First-principles data

Ca3Sc3ZnS8 (R-3m), neutral zinc-on-scandium antisite defect, 60-atom supercell, elemental reference states / DFT-r2SCAN / defect formation energy 3.34 eV
SnF3 (Fm-3m), silicon-for-tin substitution (site 2 of 2), on 1 of 8 sublattice sites / DFT-PBEsol (remark: doubtful: the cell's symmetry or starting geometry may have kept it from a lower structure) / substitution energy 1.11 eV
YHg3 (P63/mmc) / PET-OMAD-S (machine-learned potential) / energy of formation -0.49 eV per atom
Sn3Ge7Si2 (C2), neutral Ge-on-Si antisite, 36-atom cell / DFT-r2SCAN / mean outward shift of the defect site's first shell of neighbours 0.043 Å / largest shift of a host atom 0.051 Å
SnHg3S4 (I-42m), (100) surface, 15.0 Å film / r2SCAN+SOC (remark: doubtful: it includes the strain energy of another functional's geometry) / surface energy 0.21 J/m²
Ba4LaO5 (I4), fluorine-for-oxygen substitution (next to 5 Ba and 1 La), on 1 of 15 sublattice sites / vdW-DF3-opt2 / density of states within about 0.4 eV of the Fermi level 0.247 states/eV per atom
HfTiGe2O8 (Imm2) / DFT-PBEsol / volume 10.5 Å³ per atom
Pb2CdSnSe4 (P2/m), neutral Sn-on-Cd antisite, 32-atom cell, from the pure elements / DFT-r2SCAN / defect formation energy 0.43 eV